{"formula": "BaFe2C2", "sg": "I4/mmm, No. 139", "case": "+3% biaxial strain in the (001) plane, other dimensions held", "xc": "HSE06 hybrid DFT", "lowest zone-centre optic mode frequency (negative when imaginary) [cm^-1]": 80.26}
{"formula": "LiNbO3-type zinc metatitanate", "case": "+1.5% biaxial strain in the (0001) plane", "measured": "unstrained ZnTiO3 (R-3): band gap 3.1 eV", "xc": "DD-r2SCANH", "computed direct gap E_g,dir [eV]": 5.062}
{"formula": "Mo4Pt3Cu", "sg": "Cmm2", "xc": "PET-OMat-S (machine-learned potential)", "bulk modulus K [GPa]": 248}
{"formula": "TiTa5C3", "sg": "R3, No. 146", "xc": "SG4", "computed bandgap [eV]": 0.00}